Calculated properties

## Co9Nb2La (space group #166)
DFT (r2SCAN) results
DOS at E_F: 1.25 per eV per atom

## AuPd2Si4 (space group #166)
DFT (r2SCAN) results
average QTAIM charge of Pd: -0.91 e
average QTAIM charge of Au: -0.70 e
average QTAIM charge of Si: 0.63 e

## Cs6Br2Cl3F (space group #12)
r2SCAN + spin-orbit coupling results
band gap E_g including spin-orbit coupling (r2SCAN): 5.06 eV

## ReK2Cl4F2 (space group #139)
r2SCAN+rVV10 results
maximum local spin magnetic moment μ_spin within a sphere: 1.35 μ_B

## ScCoSi2 (space group Pnma)
DFT (r2SCAN) results
mean atomic volume: 13.8 A^3/atom

## GaHfNi2 (space group #225)
DFT (r2SCAN) results
volume-specific absorption cross-section σ_abs/V of a small sphere in H₂O (400–700 nm): 14 μm²/μm³
volume-specific absorption cross-section σ_abs/V of a small sphere in H₂O (700–1350 nm): 7.9 μm²/μm³

## Pa3Be2Si4 (space group C2/m)
DFT (r2SCAN) results
Be-site V_zz: -0.16 ×10²¹ V/m²
EFG asymmetry (Be): 0.29
Be NQCC (absolute value): 0.209 MHz
highest-frequency Be NQR line: 0.106 MHz

## BiSc2O (space group #129)
DFT (r2SCAN) results
shear modulus of elasticity: 37.9 GPa
Young modulus: 100 GPa
Poisson's ratio: 0.32
ρ: 6.97 g/cm3
modulus of hydrostatic compression: 93.6 GPa
universal anisotropy factor A_U: 3.2

## Pd8CrV2 (space group #12)
DFT (r2SCAN) results
V 3d orbital occupancy per atom: 3.7
normalized first moment of the occupied V 3d projected density of states about E_F: -2.03 eV
Cr 3d orbital occupancy per atom: 4.8
normalized first moment of the occupied Cr 3d projected density of states about E_F: -1.63 eV
Pd 4d orbital occupancy per atom: 9.3
normalized first moment of the occupied Pd 4d projected density of states about E_F: -3.10 eV

## CdRbB3O6 (space group #15)
DFT (r2SCAN) results
mean atomic volume: 13.6 A^3/atom

## PdCa2As (space group #11)
DFT (r2SCAN) results
unscreened plasma frequency: 2.18 eV
rms electron group velocity at E_F: 2.74 ×10⁵ m/s
bulk resistivity × electron mean free path: 30.6 ×10⁻¹⁶ Ω m²
lowest Drude plasma frequency: 1.23 eV
largest principal plasma frequency: 2.63 eV
product of bulk resistivity and mean free path (ρ_0λ) along the optimal axis: 23.1 ×10⁻¹⁶ Ω m²

## Ir3Si (space group #140)
DFT (r2SCAN) results
K_0: 321 GPa

## Ti4GaN3 (space group #194)
DFT (r2SCAN) results
K_0: 217 GPa

## Cu4PdLa2Ge3 (space group #115)
DFT (r2SCAN) results
formation energy: -0.56 eV atom⁻¹

## Sc2MnK3S6 (space group #12)
DFT (r2SCAN) results
formation energy: -1.71 eV atom⁻¹

## Ga2BaGeS6 (space group #1)
hybrid DFT (HSE06) results
calculated smallest valence-to-conduction band separation at the same k-point: 3.92 eV
calculated energy gap including spin-orbit interaction: 3.84 eV
experiment: Ga2BaGeS6 (trigonal, R3): band gap = 3.26 eV, band gap = 3.23 eV

## RuSc2BiO8 (space group #65)
DFT (r2SCAN) results
electron band mass: 4.90 m_e

## NiYSi2 (space group #166)
DFT (r2SCAN) results
Im ε_inter at ħω = 3 eV: 15
Im ε_inter at ħω = 5 eV: 10

## SrMoO4 (space group Cmcm)
DFT (r2SCAN) results
electron band mass: 1.70 m_e

## W2CuSmO8 (space group #2)
DFT (r2SCAN) results
effective hole mass 22° away from the [110] direction: 2.3 m_e
effective hole mass along a direction 22° from the a axis: 5.4 m_e

## Ag2MnV2Se6 (space group C2/m)
DFT (r2SCAN) results
current spin polarisation P: 100 %

## AuPt5Fe4 (space group #123)
DFT (r2SCAN) results
magnetization: 1.18 T
spin polarization at E_F: -54 %

## InAg3F8 (space group #1)
DFT (r2SCAN) results
elastic constant C44: 9.1 GPa
elastic constant C55: 7.8 GPa
elastic constant C66: 7.5 GPa
elastic constant C14: -0.1 GPa
elastic constant C15: 3.1 GPa
elastic constant C16: -0.2 GPa

## Ba5Ge4 (space group #12)
DFT (r2SCAN) results
ρλ along the worst axis: 242 ×10⁻¹⁶ Ω m²